{"formula": "InGaO3", "sg": "R3c", "case": "+1.5% biaxial strain in the (0001) plane", "xc": "HSE06@PBE", "calculated band gap [eV]": 3.07, "observed": "unstrained InGaO3 (β-Ga2O3 type, C2/m): band gap 3.3 eV (approximate)"}
{"formula": "WTiTe4", "sg": "P-6m2, hexagonal", "xc": "rev-vdW-DF2", "ρ [g/cc]": 7.845, "mean nearest-neighbor separation [Å]": 2.758, "lattice parameter along the a axis [Å]": 3.619, "unit-cell parameter c [Å]": 13.85, "mean bond length between the Ti site and its 6 nearest neighbours [Å]": 2.766}